Relaxed structures from a DFT study of Ni on Si's site at the Frank partial of vacancy type in Si (Fd-3m)

They can include metastable forms and reference structures, such as a clean host or a free molecule. Learned potentials proposed many of the starting structures, and made any amorphous part.

The defect in the dipole's cell (NiSi615, charge -1, net moment 1 μB), relaxed in r2SCAN:
616
Lattice="21.269 -20.057 -2.2998 19.0102 20.057 1.6686 0 0 15.3992" pbc="T T T"
Si 34.011 -6.04 -0.567
Si 34.006 -3.641 -0.579
Si 29.553 -3.125 -0.583
Si 36.243 -2.788 -0.596
Si 36.224 -0.393 -0.605
Si 31.835 -7.044 -0.532
Si 22.982 -13.386 -0.354
Si 23.017 -11.033 -0.36
Si 29.701 -10.597 -0.439
Si 25.244 -10.16 -0.39
Si 25.28 -7.802 -0.394
Si 20.732 -7.296 -0.355
Si 27.465 -6.794 -0.432
Si 20.732 -4.989 -0.354
Si 27.488 -4.419 -0.409
Si 22.932 -4.213 -0.359
Si 18.612 -1.137 -0.371
Si 18.413 -17.28 -0.324
Si 20.689 -16.527 -0.335
Si 20.725 -14.176 -0.332
Si 16.167 -13.322 -0.292
Si 16.189 -10.959 -0.287
Si 18.471 -10.34 -0.323
Si 18.493 -8.022 -0.333
Si 14.013 -6.88 -0.29
Si 14.034 -4.546 -0.328
Si 16.341 -4.168 -0.344
Si 22.803 -1.932 -0.296
Si 11.751 -9.715 -0.188
Si 11.723 -7.327 -0.158
Si 24.918 -1.113 -0.205
Si 24.813 1.158 -0.183
Si 7.35 -6.055 -0.078
Si 7.382 -3.637 -0.036
Si 9.654 -2.888 -0.043
Si 0.547 0.39 0.035
Si 2.798 -0.383 0.054
Si 7.302 0.437 0.138
Si 27.066 1.379 0.111
Si 9.54 -0.35 0.247
Si 30.429 0.42 1.183
Si 32.85 -2.86 1.344
Si 13.184 -1.368 1.274
Si 32.739 -0.421 1.279
Si 39.67 -0.381 1.318
Si 37.415 0.391 1.302
Si 30.687 -6.307 1.394
Si 30.678 -3.87 1.368
Si 15.464 -1.139 1.429
Si 30.571 2.936 1.385
Si 32.851 3.662 1.381
Si 32.902 6.079 1.418
Si 26.357 -13.258 1.543
Si 26.385 -10.881 1.53
Si 28.564 -9.879 1.491
Si 28.592 -7.49 1.486
Si 24.129 -7.119 1.538
Si 24.151 -4.787 1.548
Si 26.322 -3.765 1.52
Si 15.439 1.126 1.527
Si 28.545 7.351 1.493
Si 28.513 9.739 1.524
Si 21.843 -17.289 1.586
Si 24.103 -16.491 1.578
Si 17.301 -14.127 1.624
Si 24.128 -14.128 1.568
Si 19.58 -13.423 1.597
Si 19.615 -11.082 1.596
Si 21.87 -10.31 1.569
Si 15.103 -10.091 1.646
Si 21.901 -7.975 1.564
Si 15.104 -7.747 1.63
Si 17.394 -7.239 1.594
Si 17.421 -4.941 1.581
Si 19.641 -4.224 1.574
Si 12.962 -3.655 1.596
Si 19.634 -1.919 1.561
Si 26.367 -1.431 1.615
Si 21.782 -1.152 1.617
Si 17.549 1.945 1.601
Si 26.267 4.549 1.642
Si 26.261 6.887 1.616
Si 24.074 10.976 1.62
Si 24.085 13.339 1.631
Si 12.83 -10.642 1.72
Si 21.738 1.149 1.68
Si 17.36 4.224 1.677
Si 23.96 4.174 1.65
Si 12.769 4.417 1.741
Si 19.561 5 1.665
Si 19.545 7.308 1.676
Si 14.984 7.804 1.717
Si 21.783 8.035 1.653
Si 15.011 10.164 1.723
Si 21.793 10.354 1.653
Si 17.24 11.04 1.692
Si 17.264 13.393 1.694
Si 19.521 14.185 1.671
Si 19.545 16.536 1.682
Si 21.82 17.29 1.671
Si 8.406 -6.999 1.83
Si 10.651 -6.37 1.792
Si 10.657 -3.95 1.84
Ni 28.029 0.21 1.822
Si 23.89 1.901 1.763
Si 12.793 6.795 1.759
Si 10.549 10.604 1.781
Si 3.963 -3.553 1.919
Si 6.235 -2.804 1.906
Si 10.685 3.142 1.938
Si 6.218 3.658 1.942
Si 6.229 6.053 1.916
Si 8.408 7.054 1.884
Si 6.181 -0.39 2.037
Si 3.941 0.405 1.99
Si 3.98 2.799 1.953
Si 10.562 0.676 2.229
Si 12.607 -0.119 3.14
Si 36.25 -2.79 3.244
Si 29.518 -0.685 3.188
Si 36.256 -0.395 3.203
Si 34.002 0.397 3.165
Si 31.839 -7.052 3.309
Si 34.015 -6.047 3.276
Si 34.015 -3.65 3.257
Si 29.551 -3.151 3.321
Si 33.995 2.816 3.287
Si 36.271 3.563 3.275
Si 29.701 -10.598 3.41
Si 27.458 -6.794 3.423
Si 27.478 -4.421 3.426
Si 16.465 -1.9 3.373
Si 14.227 1.581 3.445
Si 29.619 3.995 3.354
Si 29.618 6.404 3.398
Si 31.86 7.028 3.36
Si 18.415 -17.28 3.523
Si 20.691 -16.527 3.514
Si 20.726 -14.176 3.517
Si 22.982 -13.386 3.496
Si 23.016 -11.034 3.489
Si 18.475 -10.336 3.526
Si 25.244 -10.161 3.461
Si 18.5 -8.016 3.515
Si 25.277 -7.803 3.458
Si 20.741 -7.288 3.492
Si 20.745 -4.98 3.493
Si 14.034 -4.546 3.522
Si 16.341 -4.168 3.504
Si 22.95 -4.202 3.477
Si 22.873 -1.916 3.509
Si 18.611 -1.138 3.472
Si 25.019 -1.124 3.503
Si 18.563 1.162 3.527
Si 25.175 7.765 3.541
Si 25.166 10.111 3.535
Si 27.438 10.67 3.467
Si 16.173 -13.32 3.558
Si 16.193 -10.957 3.562
Si 14.014 -6.88 3.56
Si 25.04 1.136 3.637
Si 20.709 1.929 3.585
Si 27.34 3.596 3.552
Si 13.971 3.865 3.64
Si 20.66 4.236 3.583
Si 16.161 4.817 3.612
Si 22.879 4.954 3.57
Si 16.153 7.144 3.633
Si 22.886 7.253 3.572
Si 18.38 7.992 3.605
Si 18.393 10.325 3.611
Si 20.647 11.097 3.583
Si 13.888 13.263 3.648
Si 20.669 13.436 3.59
Si 16.116 14.136 3.622
Si 22.947 14.14 3.564
Si 16.131 16.5 3.62
Si 18.39 17.298 3.609
Si 11.752 -9.714 3.662
Si 11.723 -7.326 3.692
Si 27.38 1.237 3.714
Si 11.656 7.491 3.696
Si 11.689 9.881 3.696
Si 13.868 10.885 3.654
Si 7.349 -6.054 3.771
Si 7.382 -3.636 3.814
Si 9.653 -2.888 3.807
Si 9.549 6.321 3.807
Si 2.798 -0.382 3.902
Si 0.547 0.39 3.881
Si 7.354 2.873 3.87
Si 9.538 3.889 3.856
Si 7.301 0.437 3.987
Si 9.539 -0.35 4.097
Si 30.735 0.345 5.01
Si 13.183 -1.368 5.122
Si 32.958 -0.44 5.098
Si 37.414 0.391 5.141
Si 30.71 -6.333 5.248
Si 30.722 -3.912 5.215
Si 32.895 -2.876 5.19
Si 39.669 -0.38 5.163
Si 30.606 2.899 5.237
Si 32.87 3.654 5.234
Si 28.565 -9.881 5.342
Si 28.599 -7.491 5.334
Si 15.462 -1.139 5.275
Si 32.91 6.075 5.269
Si 28.55 7.355 5.344
Si 21.843 -17.289 5.436
Si 24.103 -16.491 5.428
Si 24.128 -14.128 5.418
Si 19.583 -13.422 5.448
Si 26.357 -13.258 5.394
Si 19.615 -11.083 5.447
Si 26.386 -10.881 5.381
Si 21.869 -10.313 5.419
Si 21.893 -7.98 5.415
Si 17.396 -7.237 5.442
Si 24.119 -7.133 5.391
Si 17.425 -4.938 5.428
Si 24.126 -4.804 5.402
Si 19.647 -4.221 5.418
Si 26.312 -3.852 5.386
Si 12.962 -3.654 5.445
Si 19.662 -1.915 5.388
Si 21.82 -1.153 5.427
Si 15.438 1.126 5.374
Si 17.547 1.946 5.443
Si 26.269 6.878 5.449
Si 28.514 9.741 5.376
Si 17.306 -14.125 5.475
Si 15.102 -10.093 5.495
Si 15.105 -7.747 5.479
Si 26.109 -1.554 5.514
Si 21.79 1.148 5.483
Si 23.96 1.89 5.537
Si 17.36 4.224 5.524
Si 23.963 4.169 5.487
Si 26.266 4.534 5.467
Si 19.561 5.002 5.509
Si 19.544 7.309 5.523
Si 21.783 8.036 5.498
Si 21.792 10.355 5.5
Si 17.239 11.041 5.541
Si 24.074 10.977 5.466
Si 24.084 13.34 5.48
Si 17.264 13.394 5.542
Si 19.52 14.186 5.519
Si 19.545 16.536 5.529
Si 21.82 17.29 5.519
Si 12.829 -10.645 5.569
Si 10.65 -6.369 5.642
Si 12.768 4.417 5.59
Si 12.793 6.796 5.608
Si 14.983 7.804 5.566
Si 15.011 10.165 5.572
Si 10.551 10.599 5.627
Si 8.405 -6.998 5.68
Si 10.656 -3.95 5.69
Si 8.408 7.054 5.734
Si 3.962 -3.552 5.768
Si 6.235 -2.803 5.756
Si 3.941 0.405 5.839
Si 3.98 2.799 5.803
Si 10.685 3.142 5.787
Si 6.217 3.658 5.792
Si 6.228 6.053 5.766
Si 6.181 -0.39 5.887
Si 27.71 0.168 5.865
Si 10.561 0.675 6.08
Si 29.696 -0.675 6.869
Si 12.608 -0.12 6.99
Si 34.07 0.401 7.036
Si 34.024 -6.052 7.13
Si 34.033 -3.657 7.113
Si 29.583 -3.144 7.126
Si 36.265 -2.791 7.098
Si 36.302 -0.396 7.071
Si 34.015 2.818 7.142
Si 36.284 3.567 7.127
Si 31.85 -7.063 7.167
Si 16.478 -1.898 7.212
Si 29.613 3.971 7.198
Si 29.616 6.391 7.245
Si 31.858 7.022 7.209
Si 22.984 -13.384 7.346
Si 23.018 -11.032 7.34
Si 29.703 -10.6 7.261
Si 25.247 -10.159 7.311
Si 25.281 -7.8 7.309
Si 20.732 -7.295 7.344
Si 27.471 -6.795 7.274
Si 20.731 -4.987 7.345
Si 27.502 -4.418 7.289
Si 22.931 -4.211 7.334
Si 18.628 -1.138 7.302
Si 14.226 1.582 7.292
Si 27.438 10.671 7.316
Si 18.422 -17.278 7.378
Si 20.695 -16.525 7.366
Si 20.728 -14.174 7.368
Si 16.172 -13.323 7.408
Si 16.19 -10.96 7.412
Si 18.472 -10.34 7.376
Si 18.492 -8.021 7.366
Si 14.015 -6.879 7.409
Si 14.036 -4.544 7.371
Si 16.344 -4.166 7.352
Si 22.776 -1.929 7.384
Si 24.886 -1.107 7.433
Si 18.585 1.163 7.354
Si 20.737 1.928 7.397
Si 27.31 3.677 7.42
Si 20.659 4.235 7.425
Si 22.876 4.95 7.41
Si 22.888 7.25 7.414
Si 25.177 7.761 7.379
Si 25.166 10.109 7.379
Si 20.646 11.098 7.43
Si 20.669 13.437 7.438
Si 22.947 14.141 7.412
Si 11.752 -9.714 7.511
Si 11.724 -7.326 7.541
Si 24.85 1.159 7.546
Si 13.971 3.865 7.488
Si 16.161 4.817 7.459
Si 16.153 7.144 7.481
Si 11.657 7.49 7.546
Si 18.379 7.993 7.453
Si 11.69 9.881 7.545
Si 18.393 10.326 7.459
Si 13.869 10.885 7.503
Si 13.89 13.263 7.497
Si 16.118 14.136 7.471
Si 16.133 16.5 7.467
Si 18.392 17.298 7.457
Si 7.348 -6.054 7.621
Si 7.381 -3.636 7.664
Si 9.653 -2.887 7.657
Si 0.545 0.39 7.73
Si 27.123 1.39 7.742
Si 7.354 2.873 7.721
Si 9.539 3.889 7.707
Si 9.55 6.32 7.657
Si 2.796 -0.383 7.751
Si 7.3 0.437 7.839
Si 9.539 -0.349 7.948
Si 30.718 0.358 8.831
Si 32.951 -0.427 8.936
Si 32.898 -2.866 9.035
Si 13.196 -1.368 8.97
Si 39.682 -0.381 9.023
Si 37.436 0.394 9.008
Si 30.71 -6.322 9.091
Si 30.721 -3.891 9.053
Si 15.478 -1.139 9.12
Si 30.604 2.902 9.087
Si 32.871 3.652 9.082
Si 32.909 6.073 9.118
Si 26.357 -13.258 9.244
Si 26.386 -10.881 9.231
Si 28.567 -9.882 9.192
Si 28.603 -7.492 9.187
Si 24.116 -7.136 9.241
Si 26.306 -3.857 9.233
Si 15.449 1.127 9.213
Si 28.545 7.351 9.192
Si 28.514 9.74 9.223
Si 21.842 -17.289 9.29
Si 24.103 -16.492 9.279
Si 17.304 -14.126 9.325
Si 24.128 -14.128 9.269
Si 19.581 -13.424 9.298
Si 19.613 -11.084 9.297
Si 21.867 -10.315 9.269
Si 15.099 -10.096 9.345
Si 21.89 -7.982 9.265
Si 15.101 -7.751 9.329
Si 17.39 -7.241 9.293
Si 17.417 -4.943 9.279
Si 24.118 -4.808 9.253
Si 19.636 -4.225 9.272
Si 12.964 -3.653 9.294
Si 19.616 -1.919 9.25
Si 21.758 -1.148 9.304
Si 17.561 1.944 9.276
Si 23.939 4.191 9.345
Si 26.242 4.576 9.336
Si 26.255 6.908 9.309
Si 21.783 8.035 9.343
Si 21.792 10.354 9.347
Si 24.073 10.978 9.312
Si 24.083 13.34 9.327
Si 12.826 -10.648 9.418
Si 26.07 -1.566 9.379
Si 21.699 1.152 9.358
Si 23.837 1.921 9.444
Si 17.36 4.222 9.37
Si 12.771 4.417 9.44
Si 19.559 4.999 9.355
Si 19.544 7.307 9.369
Si 14.985 7.803 9.416
Si 15.012 10.164 9.422
Si 17.24 11.04 9.391
Si 17.265 13.393 9.392
Si 19.521 14.185 9.369
Si 19.545 16.536 9.379
Si 21.82 17.29 9.369
Si 8.406 -6.997 9.529
Si 10.651 -6.368 9.491
Si 10.658 -3.949 9.539
Si 12.794 6.795 9.458
Si 10.556 10.591 9.482
Si 3.961 -3.554 9.619
Si 6.234 -2.804 9.607
Si 10.687 3.142 9.637
Si 6.216 3.657 9.643
Si 6.228 6.052 9.616
Si 8.408 7.052 9.584
Si 6.177 -0.39 9.738
Si 27.677 0.138 9.726
Si 3.934 0.405 9.692
Si 3.978 2.798 9.653
Si 10.569 0.674 9.93
Si 29.691 -0.668 10.695
Si 12.619 -0.118 10.837
Si 36.261 -2.789 10.948
Si 36.289 -0.394 10.922
Si 34.053 0.403 10.889
Si 31.846 -7.053 11.015
Si 34.022 -6.047 10.979
Si 34.028 -3.65 10.964
Si 29.574 -3.138 10.967
Si 34.009 2.818 10.994
Si 36.28 3.566 10.978
Si 29.604 3.971 11.047
Si 29.704 -10.6 11.11
Si 27.469 -6.793 11.122
Si 27.496 -4.414 11.139
Si 16.466 -1.9 11.074
Si 14.243 1.582 11.139
Si 29.611 6.391 11.094
Si 31.854 7.02 11.058
Si 18.412 -17.28 11.231
Si 20.69 -16.528 11.217
Si 20.725 -14.176 11.219
Si 22.982 -13.386 11.196
Si 23.017 -11.033 11.19
Si 18.469 -10.342 11.226
Si 25.246 -10.16 11.161
Si 18.489 -8.023 11.216
Si 25.28 -7.8 11.159
Si 20.728 -7.298 11.194
Si 20.726 -4.991 11.195
Si 14.033 -4.547 11.221
Si 16.34 -4.169 11.204
Si 22.925 -4.213 11.186
Si 22.75 -1.933 11.238
Si 18.612 -1.137 11.175
Si 18.541 1.162 11.218
Si 25.166 7.781 11.237
Si 25.162 10.122 11.231
Si 27.437 10.672 11.165
Si 16.168 -13.325 11.257
Si 16.188 -10.962 11.262
Si 14.012 -6.881 11.26
Si 24.853 -1.109 11.292
Si 20.679 1.934 11.274
Si 27.297 3.683 11.263
Si 13.975 3.864 11.338
Si 20.646 4.241 11.28
Si 16.165 4.814 11.31
Si 22.86 4.966 11.269
Si 16.155 7.142 11.332
Si 22.878 7.263 11.268
Si 18.382 7.99 11.304
Si 18.393 10.324 11.31
Si 20.648 11.094 11.281
Si 20.669 13.435 11.289
Si 16.121 14.134 11.324
Si 22.947 14.138 11.263
Si 16.139 16.498 11.322
Si 18.397 17.298 11.31
Si 11.75 -9.715 11.36
Si 11.722 -7.327 11.391
Si 24.816 1.157 11.392
Si 11.658 7.487 11.398
Si 11.693 9.877 11.399
Si 13.871 10.882 11.356
Si 13.895 13.26 11.352
Si 7.349 -6.054 11.471
Si 7.382 -3.636 11.513
Si 9.654 -2.888 11.506
Si 9.551 6.319 11.507
Si 2.793 -0.383 11.609
Si 0.54 0.39 11.594
Si 27.088 1.396 11.579
Si 7.355 2.873 11.57
Si 9.54 3.888 11.556
Si 7.302 0.437 11.686
Si 9.541 -0.35 11.795
Si 30.68 0.367 12.684
Si 13.187 -1.366 12.822
Si 32.916 -0.421 12.787
Si 30.703 -6.314 12.939
Si 30.708 -3.88 12.905
Si 32.885 -2.86 12.883
Si 39.656 -0.38 12.883
Si 37.395 0.391 12.876
Si 30.591 2.905 12.939
Si 32.86 3.652 12.932
Si 28.566 -9.881 13.04
Si 28.601 -7.492 13.035
Si 15.467 -1.139 12.979
Si 32.904 6.071 12.968
Si 28.54 7.353 13.04
Si 21.843 -17.289 13.138
Si 24.103 -16.491 13.128
Si 24.128 -14.128 13.118
Si 19.577 -13.426 13.148
Si 26.357 -13.258 13.093
Si 19.611 -11.086 13.146
Si 26.386 -10.882 13.08
Si 21.866 -10.316 13.119
Si 21.89 -7.982 13.114
Si 17.39 -7.241 13.144
Si 24.116 -7.133 13.089
Si 17.417 -4.943 13.13
Si 24.121 -4.805 13.102
Si 19.637 -4.225 13.124
Si 26.305 -3.844 13.084
Si 12.963 -3.653 13.144
Si 19.629 -1.919 13.113
Si 15.442 1.127 13.077
Si 28.512 9.74 13.072
Si 17.298 -14.129 13.175
Si 15.097 -10.096 13.194
Si 15.1 -7.751 13.179
Si 26.05 -1.553 13.227
Si 21.776 -1.15 13.177
Si 21.683 1.15 13.207
Si 17.552 1.945 13.151
Si 17.359 4.224 13.226
Si 23.933 4.192 13.191
Si 26.232 4.583 13.181
Si 19.559 5.001 13.215
Si 26.249 6.911 13.153
Si 19.544 7.308 13.225
Si 21.782 8.036 13.203
Si 21.791 10.355 13.202
Si 17.241 11.039 13.242
Si 24.073 10.978 13.169
Si 24.084 13.34 13.18
Si 17.264 13.393 13.246
Si 19.521 14.184 13.222
Si 19.544 16.536 13.233
Si 21.819 17.289 13.222
Si 12.824 -10.649 13.268
Si 10.651 -6.369 13.341
Si 23.815 1.922 13.291
Si 12.771 4.415 13.29
Si 12.795 6.793 13.309
Si 14.986 7.802 13.267
Si 15.012 10.164 13.275
Si 10.554 10.598 13.33
Si 8.406 -6.998 13.379
Si 10.657 -3.95 13.389
Si 8.409 7.052 13.433
Si 3.963 -3.554 13.47
Si 6.236 -2.804 13.456
Si 3.942 0.405 13.541
Si 3.98 2.798 13.503
Si 10.687 3.142 13.487
Si 6.218 3.658 13.492
Si 6.229 6.052 13.466
Si 6.183 -0.39 13.586
Si 27.607 0.189 13.581
Si 10.563 0.675 13.779
Si 29.602 -0.656 14.537
Si 12.609 -0.12 14.69
Si 33.953 0.396 14.783
Si 33.99 2.817 14.848
Si 36.268 3.562 14.828
Si 16.466 -1.899 14.925
Si 29.573 3.974 14.89
Si 29.602 6.39 14.94
Si 31.847 7.019 14.907
Si 14.228 1.581 14.996
Si 27.437 10.67 15.016
Si 18.563 1.163 15.082
Si 20.709 1.931 15.146
Si 27.27 3.653 15.09
Si 20.656 4.237 15.136
Si 22.873 4.955 15.13
Si 22.884 7.254 15.124
Si 25.173 7.766 15.096
Si 25.165 10.112 15.086
Si 20.647 11.096 15.133
Si 20.67 13.435 15.14
Si 22.948 14.139 15.115
Si 13.972 3.864 15.19
Si 16.162 4.815 15.163
Si 16.154 7.143 15.184
Si 11.657 7.491 15.248
Si 18.38 7.991 15.156
Si 11.689 9.883 15.249
Si 18.394 10.324 15.161
Si 13.868 10.887 15.206
Si 13.888 13.266 15.204
Si 16.116 14.137 15.175
Si 16.129 16.502 15.176
Si 18.389 17.298 15.163
Si 7.355 2.873 15.42
Si 9.54 3.889 15.406
Si 9.55 6.32 15.357
